Calculated properties

When a Ga atom (bonded to 4 O; 3.06 Å from the defect) at interstitial H (charge -1; as a hydroxyl; nearest metals Ga at 2.4 Å, In at 2.5 Å, In at 2.6 Å, In at 2.8 Å and Ga at 3.0 Å) in a-InGaZnO₄ (low density, 4.75 g/cc) is calculated with HSE06 on r²SCAN geometries (remark: such values missed their lab check; a learned potential made the glass; it may ionize in a larger cell; metals trap two of the electrons, and in HSE06 such forms are almost never as stable as charge +1), the ⁷¹Ga quadrupole coupling C_Q (eQV_zz/h) is 17.6 MHz.